Computed values

Within DFT (LDA), the RhPd$_{2}$ (0001) surface [#164] (20.2 Å film) is found to have a density of states N(E) averaged over approximately E$_{F}$ ± 0.2 eV of 2.084 states/eV per atom. the In$_{4}$AlP$_{3}$Sb$_{2}$ (11$\bar{2}$0) surface [#160] (4.3 Å film) was studied in DFT (r2SCAN), where its ionisation energy equals 5.42 eV. Within PBE+D3(BJ), a 2D sheet of Bi$_{2}$Sb$_{4}$Te$_{9}$ [#12] (2 layers) is found to have a CBM depth below vacuum of 4.31 eV. The (11-20) surface of AlBNSb [P3m1] (5.1 Å film) was studied in DFT (r2SCAN), where its average nearest-neighbour interatomic distance equals 1.760 Å, its film thickness (nucleus to nucleus) equals 4.273 Å and its shortest interatomic distance equals 1.401 Å. Within DFT (LDA), W substituting for Nb in ferroelectric LiNbO3 [R3c] (1 in 8) (remark: doubtful) is found to have a total spin magnetic moment of the cell of 0.332 μ_B and a maximum spin magnetic moment on a single atom of 0.123 μ_B. Within rev-vdW-DF2, a slab cut parallel to the (001) plane of Ta$_{2}$NbGe$_{6}$ (about 14 Å thick ({0001} on the underlying hexagonal axes), with Hf for the outermost Ta) is found to have a WF of 4.14 eV. RbAuCl$_{3}$ [#12] was studied in DFT (r2SCAN), where its mean nearest-neighbour distance of Cl equals 2.317 Å. Within BLYP, CoNiSi$_{4}$ [#123] is found to have a density of states N(E) averaged over approximately E$_{F}$ ± 0.2 eV of 0.187 states/eV per atom. Si2SnGe [P31m] was studied in DFT-PBE (remark: doubtful: it includes the strain energy of another functional's geometry), where its heat of formation equals 0.10 eV atom⁻¹. The (010) surface of HfZrO4 [P21/m] (3.6 Å film) was studied in DFT-PBEsol, where its specific surface energy equals 0.99 J/m2. Within PET-OMat-S+D3(BJ) (machine-learned potential), ordered Sn$_{0.5}$Si$_{0.5}$O$_{2}$ [#14] is found to have a mean atomic volume of 9.9 Å³/atom. Within DFT-PBEsol, the Ti$_{2}$NbCN$_{2}$ (010) surface [#44] (4.3 Å film) is found to have a computed E$_{g}$ of 0.00 eV. Within DFT-PBE, the TiRuSi (001) surface [#62] (14.5 Å film) is found to have a density of states N(E) averaged over approximately E$_{F}$ ± 0.2 eV of 0.830 states/eV per atom. Within DFT-PBE, V$_{S}$[0] (site 2 of 2) in KS (dipotassium disulfide) [#189] (36-atom cell, S-rich) is found to have a formation enthalpy of 1.05 eV. Within DFT-PBEsol, V$_{Ge}$[0] (site 2 of 2) in ordered Ge$_{1.5}$Si$_{1.5}$N$_{4}$ [#5] (28-atom cell) is found to have a total spin magnetic moment of the cell of 4 μ_B and a maximum spin magnetic moment on a single atom of 0.462 μ_B. Within DFT-PBEsol, ScGaO$_{3}$ [#148] is found to have a computed E$_{g}$ of 4.29 eV.